First-principles data

Formula & System & Theory & Remark & E_f(+1) vs. as-built neutral site [eV] \\
\hline
a regular N atom (as a self-trapping site) near the interface of SiO2 on Si3N4 & 6.2 Å into the amorphous Si3N4 from interface 2, at a site bonded to 3 Si, Fermi level at the VBM of amorphous Si3N4 & HISS & one site in one model; the carrier is trapped on other atoms nearby; not checked against measurements & -0.32 \\